PET-OMAD-S (machine-learned potential) gives B1 scandium monosulfide an aggregate compressional wave velocity VP of 6.971 km s⁻¹, a polycrystalline shear wave velocity of 3.938 km s⁻¹ and a Debye temperature from elastic wave velocities of 506.9 K.